Simulation summary

r2SCAN meta-GGA gives the Pt2Ca3P3 (1 7 0) surface (space group Cmcm, No. 63) a surface formation energy of 0.86 J/m^2.
r2SCAN meta-GGA predicts that the scheelite-type sodium dysprosium tungstate (1 1 2) surface (space group I-4, No. 82) has a surface formation energy of 0.67 J/m^2.